r2SCAN meta-GGA gives Ca₁₂Bi₂PSb₃O₃ in Fmm2 (remark: doubtful: it includes the strain energy of another functional's geometry) an energy of mixing ΔE_mix (reference states: Ca₄BiSbO and Ca₄PSbO, both in space group I4mm) of 5.917 meV/atom.